cadmium hexafluorozirconate (CdZrF6) (Fm-3m), (0 0 1) face, 8.4 Å film / HSEsol / calculated minimum direct band gap 7.761 eV
Au6Ag2In (C2/m) / r2SCAN (remark: doubtful) / D(E) averaged from about 0.2 eV below to about 0.2 eV above EF 0.235 states/eV per atom
Ga5N3P2 (R3m), Mg dopant on a Ga site (site 3 of 5), 1 in 15 / r2SCAN / D(E) averaged from about 0.4 eV below to about 0.4 eV above EF 0.077 states/eV per atom
BaSr2Mn2Si4O14 (C2), neutral Si vacancy (site 1 of 2), 46-atom cell / PBEsol+DMFT / maximum PM-phase persistent d-shell moment 3.355 μ_B / highest instantaneous on-site magnetic moment of the d electrons 3.547 μ_B
(0 1 0) La3Pt2NiZnSn2 surface (Amm2), 12.9 Å film / PBEsol / D(E) averaged from about 0.2 eV below to about 0.2 eV above EF 0.724 states/eV per atom
zinc hexafluorotitanate (ZnTiF6) (P-31c) / vdW-DF2 / calculated max. energy gap near EF 4.206 eV / calculated highest occupied to lowest unoccupied eigenvalue gap 4.206 eV
TiCo2NiSi5 (P3m1), neutral Ni vacancy, 36-atom cell, from the pure elements / PBEsol / ΔEf 2.72 eV
FrRb2Br3 (P-3m1), (10-10) surface, 4.3 Å film / HSE06 / calculated band gap 4.20 eV
In2Al2AsSb3 (P1), neutral Sb on the As site, 32-atom cell / RS-DDH / calculated max. energy gap near EF 0.807 eV / calculated highest occupied to lowest unoccupied eigenvalue gap 0.807 eV
Zr5BSn3 (P6_3/mcm), Bi dopant on a Sn site, 1 in 12 / PBEsol / energy of substitution 0.33 eV
Cd4HgSe5 (cadmium mercury selenide) (R3m) / PBEsol (remark: doubtful: the gap is so narrow that the bands may be crossed or inverted) / calculated band gap 0.02 eV
Ga5AlP4As2 (Pm), Sb dopant on a P site (site 1 of 4), 1 in 8 / HSE06 / calculated max. energy gap near EF 1.730 eV / calculated highest occupied to lowest unoccupied eigenvalue gap 1.730 eV